{"formula": "tetragonal Pt2CuIn", "sg": "P4/mmm", "case": "(001)-oriented single crystal, current direction [100], completely diffuse boundary scattering at the surfaces", "xc": "r2SCAN + a Boltzmann size-effect model", "remark": "not checked against measurements; its bulk resistivity comes from a calculation that missed its lab check", "line resistivity at 295 K (5 nm CD, aspect ratio 1) [μΩ cm]": 42.0, "line resistivity at 295 K (10 nm CD, aspect ratio 1) [μΩ cm]": 26.2, "line resistivity at 295 K (20 nm CD, aspect ratio 1) [μΩ cm]": 17.7}
{"formula": "the gas-phase reaction BMe2(OH) → BMe(OH) + Me", "xc": "a collision-limit estimate on PBE0-D3(BJ)", "remark": "not checked against measurements", "upper limit of log10 k∞ (k∞ in s⁻¹) at 200 °C": -27.9, "upper limit of log10 k∞ (k∞ in s⁻¹) at 300 °C": -19.8, "upper limit of log10 k∞ (k∞ in s⁻¹) at 400 °C": -14.1}
{"formula": "monoclinic HfO2", "sg": "P21/c", "case": "Zr on Hf's site next to interstitial N, charge +3, C1 symmetry, local vibrational mode: the 2nd highest of 2", "xc": "r2SCAN", "remark": "the structure may be metastable in r2SCAN; may lie within the host's longitudinal optical band", "fractional contribution of the defect's nitrogen atom to the kinetic energy of the mode": 0.45, "mode kinetic energy fraction on O at 1.39 Å from the defect's N": 0.20, "squared amplitude of the normalized mass-weighted eigenvector on an O atom close to the defect": 0.07, "mode kinetic energy fraction on O at 1.44 Å from the defect's N": 0.05, "mode kinetic energy fraction on O at 1.43 Å from the defect's N": 0.03}
{"formula": "Ga-substituted wurtzite Al0.75Sc0.25N (8.33% cation-site substitution)", "case": "zero pressure, one Al32Sc12Ga4N48 SQS", "xc": "r2SCAN", "lattice constant a [angstrom]": 3.227, "lattice constant c [angstrom]": 5.039}
{"formula": "tetragonal molybdenum disilicide (MoSi2)", "sg": "I4/mmm", "case": "(211) slab, outer planes as cut: Mo/Si/Si/Mo at depths of 0.0/0.5/0.9/1.4 Å, axes: 3.2 × 3.2 × 7.9 Å", "xc": "r2SCAN+rVV10//rev-vdW-DF2", "remark": "not checked against measurements", "workfunction [eV]": 3.75, "lab value": "MoSi2 (I4/mmm): work function = 4.5 eV (approximate mid-value of reported values)"}
{"formula": "amorphous In-Ga-Zn oxide (In:Ga:Zn = 1:1:2)", "case": "O atom (bonded to 1 Ga and 3 Zn at 1.92 to 2.02 Å), defect-free, quenched sample 3", "xc": "LAK on r2SCAN geometries", "remark": "such values missed their lab check; a learned potential made the glass", "¹⁷O quadrupolar coupling constant C_Q [MHz]": 0.94}
{"formula": "bare Pnma-NiSi(010) (shortest cell edge along b)", "case": "Si atom (bonded to 3 H, and to 2 Ni of the surface; one of 2 alike) of intact adsorbed Si2H6, surface concentration Γ = 0.89 nm⁻²", "xc": "RPBE ΔSCF on r2SCAN+rVV10 geometries", "remark": "its lab check passed, but had no case like this; the thin slab distorts; the surface is metastable, as it has a lower form; at best metastable, as a reacted form is lower", "Si 2p3/2 XPS peak position on a Fermi-referenced binding-energy scale calibrated with one measured line [eV]": 99.90, "Si 2p3/2 relative binding energy (substrate line set to zero) [eV]": 0.23}
{"formula": "amorphous gallium zinc oxide with an atomic Ga:Zn ratio of 1:1", "case": "Zn atom (bonded to 5 O; 3.14 Å from the defect) at an O vacancy (charge 0; the missing O was bonded to 3 Ga; nearest metals Ga at 1.5 Å, Ga at 1.7 Å, Ga at 2.7 Å, Zn at 3.1 Å and Zn at 3.2 Å)", "xc": "r2SCAN", "remark": "such values missed their lab check; a learned potential made the glass", "⁶⁷Zn C_Q [MHz]": 12.6, "electric-field-gradient (EFG) asymmetry η": 0.83}
{"formula": "amorphous Al3O3N", "case": "one He atom, at one cell's bottleneck, in a ring of 4 Al, 1 N and 3 O atoms, centred 0.97 Å from the nearest atom of the undisturbed glass, closest contact He to O 1.87 Å", "xc": "r2SCAN on r2SCAN+rVV10 geometries", "remark": "not checked against measurements; a learned potential made the glass; bonds of the glass change", "gas permeation barrier, taken as the maximum insertion energy along the easiest path through the glass with respect to the free gas [eV]": 2.25, "migration energy E_m (deepest site to the peak of the lowest-barrier path across the glass) [eV]": 1.86}
{"formula": "monoclinic IGZO (InGaZnO4)", "sg": "P2/m", "case": "complex of an indium vacancy defect and interstitial hydrogen, Ga and Zn arranged in rows, Cs-symmetric defect in the -2 charge state", "xc": "RPBE at r2SCAN's lattice", "H-O bond distance at the defect site [angstrom]": 0.982}
{"formula": "Bi segregated at the Σ7 (321)[-111] symmetric tilt grain boundary in fcc Al", "case": "1.19 nm² per solute atom", "xc": "RPBE", "remark": "the same calculation in r2SCAN missed its lab check", "energy change on moving the solute from a substitutional site in bulk Al to the most stable segregation site [eV]": -1.06}
{"formula": "a-InGaZnO (In:Ga:Zn = 2:2:1)", "case": "defect-free quenched configuration #3", "xc": "LAK ΔSCF on r2SCAN geometries", "remark": "such values missed their lab check; a learned potential made the glass", "shift in mean XPS binding energy difference (O 1s − In 3d), referenced to crystalline In2O3 [eV]": -0.01, "Δ[E_B(O 1s) − E_B(Ga 2p)] (mean binding energies, relative to crystalline β-Ga2O3) [eV]": -0.40, "shift in mean XPS binding energy difference (O 1s − Zn 2p), referenced to crystalline ZnO [eV]": -0.42}
{"formula": "ionizing collision of an electron with a free VOF3 molecule producing VF3 + O⁺ + 2e", "xc": "ωB97M-V//ωB97X-D3(BJ)", "remark": "not checked against measurements; unsure, as CCSD(T) disagrees", "thermochemical onset at 0 K [eV]": 18.97}
{"formula": "orthorhombic Cu3Al", "sg": "Pmmn", "case": "aluminum vacancy defect, a < b setting", "xc": "PBEsol + dilute-defect thermodynamics", "remark": "the same calculation in r2SCAN missed its lab check on diffusion in compounds", "effective defect formation energy E_f,eff from the local Arrhenius slope of concentration at 300 °C, stoichiometric compound [eV]": 1.65, "effective formation energy at 300 °C with 0.2 at.% excess Al [eV]": 1.94, "effective formation energy at 300 °C with 0.2 at.% excess Cu [eV]": 1.36}
{"formula": "reaction [ZnF(H2O)5]⁺ + F⁻ ⇌ [ZnF2(H2O)4] + H2O in aqueous solution", "xc": "LC-ωPBE-D3(BJ)/SMD//B3LYP-D4 with no outer waters", "remark": "the same calculation in ωB97M-V/SMD missed its lab check; the method's mean absolute error on like measurements is 8.8 log units", "lg K for complex formation at 25 °C": 10.6}
{"formula": "H(ads) on Rh(111) with an existing NH coverage of 4.0 nm⁻²", "case": "1.01 nm² of surface per periodic cell", "xc": "rev-vdW-DF2", "smallest bond length between H of the adsorbate and Rh of the surface [angstrom]": 1.84}
{"formula": "cyclo[CH(SiCl)CHCHCHCH]/PtSi(011), Si-terminated (axes b < a < c)", "xc": "optB88-vdW//rev-vdW-DF2", "remark": "the same calculation in rev-vdW-DF2 missed its lab check", "formation energy ΔE_f with respect to gaseous HCl, SiH4, CH4 and H2 [eV]": 3.16}
{"formula": "orthorhombic iridium monosilicide (IrSi)", "sg": "Pnma", "xc": "RPBE on rescaled r2SCAN geometries", "remark": "not checked against measurements", "bulk ballistic conductance per unit area along [10-1] at 300 K [×10¹⁵ S/m²]": 0.267}
{"formula": "adsorbate-free Mo (110) facet", "case": "C atom (in C5H13O2Si; bonded to 2 H, C and Si) of reacted Si(nPr)(OMe)3 (split into C5H13O2Si (on Mo) and CH3O (on Mo)), surface concentration Γ = 0.65 nm⁻²", "xc": "r2SCAN ΔSCF on r2SCAN+rVV10 geometries", "remark": "its lab check passed, but had no case like this; other products may be lower", "C 1s XPS peak position on a Fermi-referenced binding-energy scale calibrated with one measured line [eV]": 284.08}
{"formula": "(2×1)-reconstructed Si(100) surface with one Si–OH and one Si–H per dimer, all Si–OH on the same side of the row", "case": "O atom (in OH; bonded to H, and to Si of the surface; donating an H bond to O) of reacted H2O2 (split into 2 × OH (on Si)), surface concentration Γ = 0.85 nm⁻²", "xc": "PBEsol ΔSCF on r2SCAN+rVV10 geometries", "remark": "not checked against measurements; other products may be lower", "O 1s BE shift (ref. O bound to H and O in H2O2 gas) [eV]": -4.40}
{"formula": "transition state of the gas-phase protolysis CoCp2 + CH3OH → Co(CH3O)Cp + CpH", "case": "quartet path", "xc": "ωB97X-D3(BJ)", "breaking Co–C bond length [angstrom]": 2.40, "MBO(Co–C) for the breaking bond": 0.69, "breaking H–O bond length [angstrom]": 1.35, "MBO(H–O) for the breaking bond": 0.28, "Co···O separation in the nascent bond [angstrom]": 1.90, "MBO(Co···O) for the bond being formed": 0.58}
{"formula": "CH2CHCC(ads) → CHCHCC(ads) + H(ads) on the Cu(111) surface", "xc": "optB88-vdW//rev-vdW-DF2", "remark": "not checked against measurements", "ΔE_rxn (species adsorbed separately) [eV]": 0.68}
{"formula": "α-alumina", "sg": "R-3c", "case": "sulfur substituting for oxygen, μ_tot(q = +3) = 1 μB, μ_tot(q = +2) = 0 μB, q = +3 in a metastable atomic configuration", "xc": "r2SCAN", "remark": "one charge is never the lowest (negative U); one charge would lose its carrier to a band; from an extrapolated curve; such values missed their lab check", "Franck–Condon relaxation energy in charge state +3 after a vertical transition from charge state +2 [eV]": 0.97, "S_HR in charge state +3, from the geometry of charge state +2": 20}
{"formula": "CH2N(ads) → HCN(ads) + H(ads) on the Ir(111) surface", "xc": "harmonic transition-state theory on optB88-vdW//rev-vdW-DF2", "remark": "the same calculation in rev-vdW-DF2 missed its lab check on barriers; the saddle is mainly another motion than the bond's breaking", "base-10 logarithm of the forward reaction rate constant in s⁻¹ at 200 °C": 2.7, "base-10 logarithm of the forward reaction rate constant in s⁻¹ at 300 °C": 4.5, "base-10 logarithm of the forward reaction rate constant in s⁻¹ at 400 °C": 5.8, "log10 k_b (s⁻¹ per site, unit coverages) at 300 °C": 5.5}
{"formula": "RuAl deposition on Al-terminated RuAl(100) by thermal ALD with alternating exposures to first Ru(CO)5 and then AlH3(N(CH3)3)", "case": "doses: 10 Pa for 2 s then 100 Pa for 10 s, with 5 s purges", "xc": "a mean-field microkinetic model on optB88-vdW//rev-vdW-DF2 (worse than guessing on published processes)", "remark": "this model missed its lab check; growth from the precursor alone may be false; the model has no sink for the precursor's carbon, so any that stays limits growth; some by-products' volatility is assumed; unlimited, CVD-like growth from an endless supply of gas, off the film's composition, with solid Al2O3 favoured; the co-reactant alone keeps depositing its own metal", "net Al loading per cycle at T = 400 °C [atoms/nm²]": 66000, "net Ru loading per cycle at T = 400 °C [atoms/nm²]": 0.20}
{"formula": "hydrogen-passivated germanium (111) surface", "case": "reaction Si2H6(g) + H* → SiH3* + SiH4(g) (exchange with a surface group; the molecule's Si atom gives one of its own H atoms to the leaving group, and takes the surface's) at a surface Ge atom, cell cross-section 1.25 nm² parallel to the surface", "xc": "r2SCAN+rVV10", "R(Si-Ge) in the transition-state geometry, new bond [angstrom]": 3.49, "TS bond distance Si-H, shorter of the two bonds formed in the reaction [angstrom]": 1.62, "distance between Si and H at the transition state, the longer of two bonds the reaction forms [angstrom]": 2.24, "d(Si–Si) at the TS (bond cleaved) [angstrom]": 2.75, "d(Si–H) at the TS (bond cleaved) [angstrom]": 1.67, "d(Ge–H) at the TS (bond cleaved) [angstrom]": 1.56}
{"formula": "third intermediate in the aqueous cleavage of the Si-O bond of SiF3-OSi(OH)2F (a cluster model of SiO2) by HF2⁻", "case": "3 further explicit waters, etchant at 1 mol/L, associative path; at this point: adduct", "xc": "B3LYP-D4/C-PCM", "silicon–oxygen separation along the bond to the leaving group [angstrom]": 1.925}
{"formula": "Al(C2H5)Cl2···Zn(C2H5)Cl product complex formed by gas-phase ligand exchange between AlCl3 and Zn(C2H5)2", "case": "singlet state", "xc": "PW6B95-D3(BJ)//ωB97X-D3(BJ)", "remark": "not checked against measurements", "H_rel (298 K, separated reactants as zero) [kJ/mol]": -140.4}
{"formula": "cyclo[CH2CH2CH2CH2CH]_ads → cyclo[CH2CH2CH2CHCH]_ads + H_ads at the Al/Ni-terminated NiAl(110) surface", "xc": "r2SCAN+rVV10//rev-vdW-DF2", "remark": "the same calculation in rev-vdW-DF2 missed its lab check", "E_TS − E_IS, with the adsorbed reactant as initial state [eV]": 0.49}
{"formula": "two-atom system of uncharged V and Rb in free space", "case": "lowest state found, a positive value means Rb is the positive end of the dipole", "xc": "scalar-relativistic r2SCAN", "electric dipole moment μ(r = 1.2 Å) [D]": -0.30, "electric dipole moment μ(r = 1.3 Å) [D]": -0.09, "electric dipole moment μ(r = 1.4 Å) [D]": 0.29, "electric dipole moment μ(r = 1.5 Å) [D]": 0.82, "electric dipole moment μ(r = 1.6 Å) [D]": 1.48, "electric dipole moment μ(r = 1.8 Å) [D]": 3.09}
{"formula": "orthorhombic zirconia (ZrO2)", "sg": "Pca2_1", "case": "interstitial arsenic", "xc": "r2SCAN", "remark": "the guest may have taken a host atom's site; this charge state isn't settled", "shortest As–Zr separation, defect charge -3 [angstrom]": 2.45}
{"formula": "non-crystalline SiBCN with 8 atom % H (represented by Si28B24N54C8H10)", "case": "reaction B-N + NH3 → B-NH2 + H-N of one molecule with one B-N bond, at a single typical bond 1.58 Å long, where the attacked boron has 3 B–N bonds and the leaving nitrogen has 3 N–B and 1 N–Si bonds, the reacting one at 103°, 106° and 136° to the others", "xc": "PBE0-D3(BJ) on r2SCAN+rVV10 geometries", "remark": "the same calculation in r2SCAN+rVV10 missed its lab check on reaction energies; the glass is a bond-switching model; other bonds change too; this glass's gap and easiest reactions may be those of defects", "ΔE_r with respect to the isolated gas molecule and the empty glass host (exothermic if < 0) [eV]": 0.16}